When ZrSc2S4 in P4/mmm is calculated with r2SCAN, the E_form is -2.0 eV per atom.
When Ir5Tm2B4 in Fmmm is calculated with r2SCAN, the E_form is -0.8 eV per atom.
When CaSr2 in Pnma is calculated with HSE06, the E_form is 0.0 eV per atom.
When TlSbSe2 in R3m is calculated with r2SCAN+rVV10, the E_form is -0.4 eV per atom.
When GeIBr in Pmmn is calculated with r2SCAN+D4, the E_form is -0.4 eV per atom.
When Ni2LaSb2 in P4/nmm is calculated with r2SCAN, the E_form is -0.7 eV per atom.
We ran HSE06+D3 on HgAg2TeI2 in Imm2 (NM calculation) and found that its E_form is -0.2 eV per atom.
We ran r2SCAN on Cu2PdLi in P4/mmm and found that its E_form is -0.2 eV per atom.
When ordered AgI0.75Br0.25 in Pm-3m is calculated with r2SCAN+rVV10, the E_form is -0.3 eV per atom.
We ran r2SCAN+rVV10 on magnesium thioaluminate in P6_3mc and found that its E_form is -1.4 eV per atom.
When TlTe2 in P4/mmm is calculated with r2SCAN+rVV10, the E_form is -0.1 eV per atom.
When SnMnLi2 in Fm-3m is calculated with r2SCAN, the E_form is -0.2 eV per atom.
We ran r2SCAN+rVV10 on MoTeO5 in Pc (no spin) and found that its E_form is -1.6 eV per atom.
When AlWO4 in C2/m is calculated with r2SCAN+D4, the E_form is -2.7 eV per atom.
When Ag3CuI3Br in R3m is calculated with r2SCAN+rVV10, the E_form is -0.2 eV per atom.
When WTl3O3F3 in R3 is calculated with r2SCAN, the E_form is -2.1 eV per atom.